Computed values

SmYO₂Br₂ (space group P4mm)
functional: r2SCAN+rVV10
nearest-neighbour Y–O distance: 2.23 Å
nearest-neighbour Sm–O distance: 2.28 Å
nearest-neighbour Sm–Br distance: 3.17 Å
nearest-neighbour Y–Br distance: 3.19 Å

SrHfVO₅ (space group C2/c)
functional: r2SCAN+U
nearest-neighbour V–O distance: 1.79 Å
nearest-neighbour Hf–O distance: 2.01 Å
nearest-neighbour Sr–O distance: 2.41 Å

SrYbF₅ (space group C2/c)
functional: r2SCAN
nearest-neighbour Yb–F distance: 2.21 Å
nearest-neighbour Sr–F distance: 2.53 Å

Ca2PbSnCl8 (space group P2/m)
functional: r2SCAN+rVV10
nearest-neighbour Ca–Cl distance: 2.73 Å
nearest-neighbour Sn–Cl distance: 2.83 Å
nearest-neighbour Pb–Cl distance: 2.88 Å

PtCu₁₂Au₃ (space group P4/mmm)
functional: r2SCAN
dNN(Cu–Cu): 2.59 Å
nearest-neighbour Pt–Cu distance: 2.59 Å
nearest-neighbour Cu–Au distance: 2.64 Å

ZrNiAuIn (space group F-43m)
functional: r2SCAN
nearest-neighbour Ni–In distance: 2.83 Å
nearest-neighbour Zr–Au distance: 2.83 Å
nearest-neighbour Zr–Ni distance: 2.83 Å

YCrAl11 (space group C2/m)
functional: r2SCAN
dNN(Al–Al): 2.60 Å
nearest-neighbour Cr–Al distance: 2.60 Å
nearest-neighbour Y–Al distance: 3.23 Å

La2S3 (space group Pnma)
functional: r2SCAN+rVV10
nearest-neighbour La–S distance: 2.88 Å

C18H12Br5Fe2N6S6 (space group R3)
functional: r2SCAN+rVV10
nearest-neighbour H–Br distance: 2.69 Å

LiHgPuO₅ (space group C2/c)
functional: r2SCAN
nearest-neighbour Pu–O distance: 1.81 Å
nearest-neighbour Li–O distance: 1.96 Å
nearest-neighbour Hg–O distance: 2.00 Å

Sc₆NiRh (space group I4/mmm)
functional: r2SCAN
nearest-neighbour Sc–Ni distance: 2.77 Å
nearest-neighbour Sc–Rh distance: 2.77 Å
dNN(Sc–Sc): 3.05 Å

Y₃AgAl₃Ge₂ (space group P-62m)
functional: r2SCAN
nearest-neighbour Ag–Al distance: 2.71 Å
nearest-neighbour Al–Ge distance: 2.75 Å
nearest-neighbour Y–Ag distance: 2.92 Å

Sr₃LaRh₈ (space group R3m)
functional: r2SCAN
dNN(Rh–Rh): 2.70 Å
nearest-neighbour Sr–Rh distance: 3.15 Å
nearest-neighbour La–Rh distance: 3.16 Å

Ag(BF4)2 (space group C2/m)
functional: r2SCAN+rVV10
nearest-neighbour B–F distance: 1.36 Å
nearest-neighbour Ag–F distance: 2.07 Å

ZnNiSnO(PO₄)₂ (space group Pnma)
functional: r2SCAN+U
nearest-neighbour P–O distance: 1.52 Å
nearest-neighbour Sn–O distance: 1.98 Å
nearest-neighbour Zn–O distance: 2.03 Å
nearest-neighbour Ni–O distance: 2.04 Å

NaAgMg₂Br₆ (space group C2/c)
functional: r2SCAN+rVV10
nearest-neighbour Mg–Br distance: 2.46 Å
nearest-neighbour Ag–Br distance: 2.80 Å
nearest-neighbour Na–Br distance: 2.89 Å

Hg₃OCl₄ (space group P2₁3)
functional: r2SCAN
nearest-neighbour Hg–O distance: 2.06 Å
nearest-neighbour Hg–Cl distance: 2.32 Å

La₂ScAs₂ (space group P4/mbm)
functional: r2SCAN+rVV10
nearest-neighbour Sc–As distance: 2.93 Å
nearest-neighbour La–As distance: 2.97 Å

RbPbLaBr₆ (space group P-31c)
functional: r2SCAN+rVV10
nearest-neighbour La–Br distance: 2.95 Å
nearest-neighbour Pb–Br distance: 3.02 Å
nearest-neighbour Rb–Br distance: 3.39 Å

Ba₄Y₂Cu₅PdO₁₄ (space group Fmmm)
functional: r2SCAN
nearest-neighbour Cu–O distance: 1.86 Å
nearest-neighbour Pd–O distance: 1.98 Å
nearest-neighbour Y–O distance: 2.38 Å
nearest-neighbour Ba–O distance: 2.73 Å

Zr₂Rh₂In₃ (space group C2/m)
functional: r2SCAN
nearest-neighbour Rh–In distance: 2.68 Å
nearest-neighbour Zr–Rh distance: 2.71 Å

Sc₆Pt₂O (space group P2₁/c)
functional: r2SCAN
nearest-neighbour Sc–O distance: 2.20 Å
nearest-neighbour Sc–Pt distance: 2.73 Å

NaBa₂O (space group Cmme)
functional: r2SCAN+rVV10
nearest-neighbour Ba–O distance: 2.49 Å
dNN(Na–Na): 4.13 Å

Mn4CuZnC2 (space group P-6m2)
functional: r2SCAN
nearest-neighbour Mn–C distance: 1.96 Å
nearest-neighbour Mn–Cu distance: 2.62 Å
nearest-neighbour Mn–Zn distance: 2.68 Å